Crystal & Space group & Functional & Remark & Magnetic moment per atom [μB per atom] \\
\hline
TmPdSn & Pnma & r2SCAN & 4f moments left out & 0.00 \\
SmNiIn & P-62m & r2SCAN & 4f moments left out & 0.00 \\